Simulation summary

* 2H-tungsten diselenide (P6_3/mmc), Cl–vacancy defect pair (Cl(Se)–Va(Se)), 2H polytype, at the measured lattice, charge -1, atom: W with 1 Cl at 2.45 Å, 4 Se at 2.49 to 2.60 Å and 1 W at 2.78 Å, 2.4 Å from the defect: r2SCAN ΔSCF (remark: such values missed their lab check, which had only other elements) W 4f core-electron binding energy shift (ΔCEBE) relative to the pristine lattice -0.58 eV, W 4f BE shift due to initial-state effects, relative to the perfect lattice -0.50 eV, final-state contribution to the W 4f core-level shift relative to the perfect crystal -0.08 eV
* 2H-WS2 (P63/mmc), C on S's site next to C on S's site, 2H polytype, at the measured lattice, charge -2, atom: W with 2 C at 2.03 Å and 4 S at 2.39 Å, 2.0 Å from the defect: HSE06 ΔSCF on r2SCAN geometries (remark: such values missed their lab check, which had only other elements) W 4f core-electron binding energy shift (ΔCEBE) relative to the pristine lattice -1.38 eV
* a-HfO2/1L-WSe2 heterostructure, W atom (bonded to 5 Se at 2.47 to 2.55 Å; 2.6 Å from the defect's centre; 3.0 Å into the monolayer WSe2 from the interface) at a Se vacancy (charge -2; 1.6 Å into the monolayer WSe2 from the interface) in a stack: r2SCAN ΔSCF on HSE06+D3(BJ) geometries (remark: atoms' shifts narrowly missed their lab check; one small model of the interface) ΔBE (W 4f, same atom, with defect minus without) -1.32 eV